r2SCAN run on V_O + H near the interface of a-Al2O3 on bixbyite In2O3(001), 5.2 Å deep in a-Al2O3, measured from interface 1 (remark: one site in one model; the defect moves or rebonds away from this site; a lower structure may be missing; the passivant doesn't stay bonded at the defect; binding against interstitial H probably comes from the glass's unlike sites, not an attraction; includes a wider rearrangement of the stack; not checked against measurements) finished: binding energy (positive if bound) relative to interstitial H 4.9 Å into the amorphous Al2O3 (Fermi level at mid-gap of bixbyite In2O3) = 0.59 eV
HSE06+D3(BJ) run on H-decorated V_O near the interface of amorphous Al2O3 on SnO(001), 1.1 Å deep in a-Al2O3, measured from interface 1 (remark: one site in one model; a nearby site is lower; a lower state of another sort isn't counted; not checked against measurements) finished: H binding energy, EF at the top of the SnO valence band, reference interstitial H 4.9 Å into amorphous Al2O3, positive when bound = 0.49 eV, H passivation (binding) energy vs. interstitial H at 4.9 Å depth in amorphous Al2O3, EF − EV = Eg/2 in SnO, positive if bound = 0.49 eV, Eb (>0 bound) vs. interstitial H at 4.9 Å in a-Al2O3, EF = E_CBM(SnO) = 0.49 eV